Relaxed structures from a DFT study of the reaction SiH2Cl* → SiH2* + Cl* (decomposition of an adsorbed fragment; the group's Cl moves to a surface Si atom that is three or more bonds from its site, and its Si atom bonds to a surface Si atom that is two bonds from its site) at the two atoms of one dimer (Si-SiH2Cl and Si-Cl) on otherwise clean Si(001)-2×1, with one C atom in the nearest like top site that isn't bonded to the site

They can include metastable forms and reference structures, such as a clean host or a free molecule. Learned potentials proposed many of the starting structures, and made any amorphous part.

A slab (CCl2H36Si112), relaxed in r2SCAN+rVV10 with the first 64 atoms held:
151
Lattice="15.3748 0 0 0 15.3748 0 0 0 25" pbc="T T F"
H 1.922 0.789 6
H 5.766 0.789 6
H 9.609 0.789 6
H 13.453 0.789 6
H 1.922 3.055 6
H 5.766 3.055 6
H 9.609 3.055 6
H 13.453 3.055 6
H 1.922 4.633 6
H 5.766 4.633 6
H 9.609 4.633 6
H 13.453 4.633 6
H 1.922 6.899 6
H 5.766 6.899 6
H 9.609 6.899 6
H 13.453 6.899 6
H 1.922 8.476 6
H 5.766 8.476 6
H 9.609 8.476 6
H 13.453 8.476 6
H 1.922 10.742 6
H 5.766 10.742 6
H 9.609 10.742 6
H 13.453 10.742 6
H 1.922 12.32 6
H 5.766 12.32 6
H 9.609 12.32 6
H 13.453 12.32 6
H 1.922 14.586 6
H 5.766 14.586 6
H 9.609 14.586 6
H 13.453 14.586 6
Si 1.922 1.922 6.968
Si 5.766 1.922 6.968
Si 9.609 1.922 6.968
Si 13.453 1.922 6.968
Si 1.922 5.766 6.968
Si 5.766 5.766 6.968
Si 9.609 5.766 6.968
Si 13.453 5.766 6.968
Si 1.922 9.609 6.968
Si 5.766 9.609 6.968
Si 9.609 9.609 6.968
Si 13.453 9.609 6.968
Si 1.922 13.453 6.968
Si 5.766 13.453 6.968
Si 9.609 13.453 6.968
Si 13.453 13.453 6.968
Si 0 1.922 8.327
Si 3.844 1.922 8.327
Si 7.687 1.922 8.327
Si 11.531 1.922 8.327
Si 0 5.766 8.327
Si 3.844 5.766 8.327
Si 7.687 5.766 8.327
Si 11.531 5.766 8.327
Si 0 9.609 8.327
Si 3.844 9.609 8.327
Si 7.687 9.609 8.327
Si 11.531 9.609 8.327
Si 0 13.453 8.327
Si 3.844 13.453 8.327
Si 7.687 13.453 8.327
Si 11.531 13.453 8.327
Si 3.885 0.004 9.714
Si 15.314 0.002 9.688
Si 3.88 3.848 9.682
Si 7.648 3.848 9.678
Si 11.553 3.847 9.692
Si 15.339 3.841 9.696
Si 3.891 7.675 9.684
Si 7.636 7.687 9.674
Si 11.595 7.678 9.652
Si 15.341 7.683 9.673
Si 3.883 11.536 9.675
Si 7.652 11.534 9.671
Si 11.582 11.546 9.678
Si 15.353 11.536 9.69
Si 7.639 15.37 9.698
Si 11.55 15.364 9.699
Si 1.895 0.003 10.948
Si 1.921 7.685 10.929
Si 9.631 7.696 10.864
Si 9.615 11.566 10.919
Si 1.93 3.847 10.959
Si 9.592 3.871 10.959
Si 1.941 11.525 10.959
Si 9.588 15.308 10.975
Si 13.442 3.83 11.148
Si 5.766 3.859 11.128
Si 13.46 7.676 11.119
Si 5.768 11.544 11.112
Si 13.467 11.553 11.138
Si 5.782 0.016 11.2
Si 13.429 0.002 11.161
Si 5.768 7.649 11.156
Si 9.699 9.61 12.124
Si 9.597 1.893 12.221
Si 9.567 5.841 12.246
Si 1.915 1.92 12.287
Si 1.95 5.779 12.265
Si 1.975 9.591 12.266
Si 1.914 13.455 12.28
Si 9.578 13.408 12.351
Si 13.434 5.757 12.54
Si 5.749 9.612 12.478
Si 13.482 9.607 12.498
Si 13.422 1.927 12.589
Si 5.792 1.987 12.587
Si 5.801 5.725 12.605
Si 5.77 13.432 12.578
Si 13.43 13.46 12.584
Si 7.864 9.546 13.497
Si 11.445 9.626 13.692
Si 0.094 1.803 13.828
Si 11.349 1.827 13.815
Si 3.741 2.041 13.819
Si 7.86 2.232 13.806
Si 3.731 5.688 13.793
Si 0.101 5.804 13.764
Si 11.377 5.834 13.766
Si 0.123 9.572 13.752
Si 3.758 9.67 13.798
Si 3.733 13.345 13.809
Si 11.385 13.481 13.844
Si 0.1 13.57 13.824
Si 7.867 5.595 13.873
Si 7.759 13.361 13.918
C 8.538 3.895 14.373
Si 10.336 3.852 14.442
Si 2.867 0.005 14.549
Si 1.041 11.566 14.539
Si 8.642 0.104 14.615
Si 1.023 3.81 14.551
Si 3.197 7.677 14.945
Si 10.752 7.768 14.941
Si 0.787 7.689 15.004
Si 8.361 7.78 15
Si 8.439 11.274 15.01
Si 10.831 11.484 14.979
Si 3.253 11.51 15.243
Si 10.857 15.361 15.2
Si 0.641 -0.001 15.281
Si 3.23 3.866 15.254
H 0.256 7.695 16.396
H 11.382 11.402 16.362
Si 7.7 9.549 16.529
H 6.211 9.596 16.501
Cl 3.898 7.641 16.905
Cl 11.583 7.795 16.854
H 8.151 9.539 17.95

A slab (CCl2H34Si112), relaxed in r2SCAN+rVV10 with the first 64 atoms held:
149
Lattice="15.3748 0 0 0 15.3748 0 0 0 25" pbc="T T F"
H 1.922 0.789 6
H 5.766 0.789 6
H 9.609 0.789 6
H 13.453 0.789 6
H 1.922 3.055 6
H 5.766 3.055 6
H 9.609 3.055 6
H 13.453 3.055 6
H 1.922 4.633 6
H 5.766 4.633 6
H 9.609 4.633 6
H 13.453 4.633 6
H 1.922 6.899 6
H 5.766 6.899 6
H 9.609 6.899 6
H 13.453 6.899 6
H 1.922 8.476 6
H 5.766 8.476 6
H 9.609 8.476 6
H 13.453 8.476 6
H 1.922 10.742 6
H 5.766 10.742 6
H 9.609 10.742 6
H 13.453 10.742 6
H 1.922 12.32 6
H 5.766 12.32 6
H 9.609 12.32 6
H 13.453 12.32 6
H 1.922 14.586 6
H 5.766 14.586 6
H 9.609 14.586 6
H 13.453 14.586 6
Si 1.922 1.922 6.968
Si 5.766 1.922 6.968
Si 9.609 1.922 6.968
Si 13.453 1.922 6.968
Si 1.922 5.766 6.968
Si 5.766 5.766 6.968
Si 9.609 5.766 6.968
Si 13.453 5.766 6.968
Si 1.922 9.609 6.968
Si 5.766 9.609 6.968
Si 9.609 9.609 6.968
Si 13.453 9.609 6.968
Si 1.922 13.453 6.968
Si 5.766 13.453 6.968
Si 9.609 13.453 6.968
Si 13.453 13.453 6.968
Si 0 1.922 8.327
Si 3.844 1.922 8.327
Si 7.687 1.922 8.327
Si 11.531 1.922 8.327
Si 0 5.766 8.327
Si 3.844 5.766 8.327
Si 7.687 5.766 8.327
Si 11.531 5.766 8.327
Si 0 9.609 8.327
Si 3.844 9.609 8.327
Si 7.687 9.609 8.327
Si 11.531 9.609 8.327
Si 0 13.453 8.327
Si 3.844 13.453 8.327
Si 7.687 13.453 8.327
Si 11.531 13.453 8.327
Si 3.887 0.005 9.712
Si 15.314 0.002 9.687
Si 3.882 3.848 9.68
Si 7.65 3.848 9.676
Si 11.553 3.847 9.69
Si 15.341 3.842 9.696
Si 3.883 7.674 9.686
Si 7.631 7.686 9.671
Si 11.591 7.678 9.651
Si 15.341 7.683 9.674
Si 3.886 11.536 9.674
Si 7.658 11.534 9.674
Si 11.582 11.546 9.679
Si 15.355 11.535 9.691
Si 7.641 15.369 9.698
Si 11.548 15.364 9.7
Si 1.898 0.004 10.944
Si 1.915 7.685 10.94
Si 9.625 7.693 10.86
Si 9.62 11.563 10.928
Si 1.933 3.848 10.959
Si 9.592 3.87 10.958
Si 1.944 11.525 10.959
Si 9.588 15.304 10.981
Si 13.442 3.832 11.145
Si 5.768 3.858 11.125
Si 13.457 7.677 11.117
Si 5.772 11.544 11.111
Si 13.467 11.555 11.137
Si 5.784 0.017 11.198
Si 13.429 0.004 11.159
Si 5.763 7.648 11.152
Si 9.697 9.602 12.126
Si 9.594 1.893 12.219
Si 9.563 5.841 12.243
Si 1.917 1.92 12.282
Si 1.951 5.778 12.276
Si 1.979 9.593 12.277
Si 1.918 13.458 12.275
Si 9.579 13.401 12.367
Si 13.425 5.759 12.537
Si 5.749 9.61 12.472
Si 13.476 9.608 12.494
Si 13.424 1.93 12.585
Si 5.793 1.987 12.585
Si 5.802 5.724 12.602
Si 5.773 13.434 12.576
Si 13.438 13.462 12.582
Si 7.858 9.539 13.493
Si 11.448 9.622 13.694
Si 0.097 1.806 13.821
Si 11.351 1.838 13.806
Si 3.743 2.042 13.814
Si 7.859 2.236 13.804
Si 3.739 5.685 13.797
Si 0.085 5.801 13.771
Si 11.372 5.837 13.764
Si 0.109 9.578 13.756
Si 3.768 9.672 13.801
Si 3.737 13.346 13.805
Si 11.401 13.492 13.848
Si 0.106 13.573 13.819
Si 7.865 5.598 13.873
Si 7.755 13.36 13.924
C 8.534 3.898 14.372
Si 10.332 3.857 14.438
Si 2.871 0.006 14.545
Si 1.022 3.814 14.548
Si 1.042 11.565 14.539
Si 8.631 0.106 14.61
Si 0.81 7.691 14.946
Si 3.213 7.677 14.942
Si 10.75 7.767 14.946
Si 10.809 11.49 14.923
Si 8.359 7.777 15
Si 8.434 11.271 15.006
Si 10.848 -0.001 15.184
Si 3.258 11.513 15.24
Si 0.644 0.003 15.275
Si 3.23 3.863 15.253
Si 7.697 9.547 16.523
H 6.209 9.599 16.474
Cl 3.909 7.638 16.903
Cl 11.574 7.781 16.86
H 8.128 9.536 17.95
